Computed values

compound  case  theory  remark  log10 of forward reaction events per site per second at 250 °C, disregarding the reverse reaction
bare (110) face of tungsten  reaction HfCp2Me2 → Hf(C5H5)2Me* + Me* (HfCp2Me2 = bis(cyclopentadienyl)dimethylhafnium) at a full inhibitor layer of bis(dimethylamino)dimethylsilane (bound by SiMe2(NMe2)2 → SiC4H12N* + C2H6N*; 1.3 per nm²), less one molecule per cell,, surface cell area 1.48 nm², p = 10 Pa  transition-state theory on r2SCAN+rVV10  not checked against measurements; with estimated vibrations  4.1